amorphous SiO2 with 4.1 Si-CH3 per nm², band of the rock of CH3 bonded to Si (the lower in wavenumber of 2 such; 2 modes per cell), 1.5 nm² cell; GGA-PBEsol (remark: such values missed their lab check in r2SCAN+rVV10; one small patch, and a learned potential made the glass); intensity-weighted mean harmonic frequency: 701 cm^-1
clean Si(001)-2×1, band of the bend of GeH bonded to three Si (2 modes per cell) at the reacting site after the step SiH2Cl2(g) → SiHCl2* + H* (at neighbouring atoms of two dimers in one row (bare Ge and bare Ge)), 2.4 nm² cell; GGA-PBEsol (remark: the product may have lower forms); intensity-weighted mean harmonic frequency: 542 cm^-1
α-aluminium oxide, H_i-O_i associate, charge +1, C1 symmetry, local vibrational mode: the 2nd highest of 4, a bend or wag of H across its bond to O; PBEsol at r2SCAN's lattice; ω_harm (80-site cell, 1 k-point): 1582 cm^-1
beta-trisilicon tetranitride [#176], Ti_Si-H_i associate, charge -1, Cs symmetry, local vibrational mode: the highest of 8, mainly a stretch of Ti-H; PBEsol at r2SCAN's lattice; harm. freq.: 1688 cm^-1